{"compound": "Ge1 Ir1 Ti1", "space_group": "#187", "method": "SevenNet-0 (machine-learned potential)", "average volume per atom [Å3/atom]": 15.2}
{"compound": "Al2 In2 La1", "space_group": "#139", "method": "r2SCAN meta-GGA", "average volume per atom [Å3/atom]": 24.3}
{"compound": "C1 N2 Nb2 V1", "space_group": "#38", "method": "r2SCAN meta-GGA", "dimensionless electron–phonon coupling λ_el-ph": 0.346, "conduction-electron mean free path at room temperature [nm]": 4.760}
{"compound": "B6 Mo1 W2", "space_group": "#166", "method": "PET-MAD-S 1.6 (machine-learned potential)", "E_form [eV/atom]": -0.14}
{"compound": "Pt2Si", "space_group": "P4/nmm", "method": "r²SCAN+SOC", "remark": "doubtful: the average over energy may be far from the value at the Fermi level itself, and can even change the other way", "N(E) within ~0.2 eV of E_F [states/eV per atom]": 0.223}
{"compound": "AgAuGa2Te4", "space_group": "P1", "method": "DFT (PBEsol)", "remark": "doubtful: the cell and its end members may not have kept one structure", "mixing energy relative to AuGaTe₂ and AgGaTe₂ in the P1 structure [meV atom⁻¹]": 7.254}
{"compound": "Pb4SnTe5", "space_group": "I4/mmm", "method": "r2SCAN meta-GGA", "calculated E_gap [eV]": 0.77, "lab value": "Pb0.8Sn0.2Te (alloy, Fm-3m): band gap = 0.21 eV (300 K, p-type, near-surface region, from extrapolation of capacitance curve, electrolyte capacitance-voltage)"}
{"compound": "La1 O4 Ta1", "space_group": "#88", "system": "biaxially strained by +2.4% in the (001) plane", "method": "r2SCAN meta-GGA", "strain energy E_s [meV atom⁻¹]": 12.19, "mean biaxial stress (tension positive) [GPa]": 5.482}
{"compound": "O1 Se3 Sr4", "space_group": "#47", "method": "r²SCANh+SOC", "calculated E_gap [eV]": 2.77}
{"compound": "As1 Sc3 Se3 Te3", "space_group": "#160", "method": "rVV10", "effective mass of electrons [mₑ]": 0.70}
{"compound": "Mg2 N3 P1", "space_group": "#36", "system": "-0.5% uniaxial strain parallel to [001]", "method": "r2SCAN meta-GGA", "min. optical phonon freq. at Γ (imag. as negative) [cm^-1]": 243.2, "ε_∞ (isotropic average)": 3.968, "isotropically averaged refractive index n(λ → ∞)": 1.992}
{"compound": "O2 Ru2 S4 Sr1", "space_group": "#5", "system": "under biaxial strain of +2% in the (001) plane, other dimensions fixed", "method": "MACE-MPA-0 (machine-learned potential)", "remark": "doubtful: it relaxed to a cell whose proportions differ from the given one's by over 8%; without LO-TO splitting", "top zone-centre optical mode [cm^-1]": 426}
{"compound": "Br2 Ca1 Cl1 Pb2 Sb1", "space_group": "#123", "method": "rev-vdW-DF2", "bulk modulus K [GPa]": 31}
{"compound": "As2 Au1 In3 Te2", "space_group": "#115", "system": "at p = 4 GPa", "method": "HISS", "calculated min. direct gap [eV]": 0.493}
{"compound": "Zr2Pt2GaAs", "space_group": "I-42d", "method": "DFT (PBEsol)", "min. optical phonon freq. at Γ (imag. as negative) [cm^-1]": 90.02}
{"compound": "Rb2AuAs", "space_group": "Cmcm", "method": "DFT (PBEsol)", "average volume per atom [Å3/atom]": 31.8}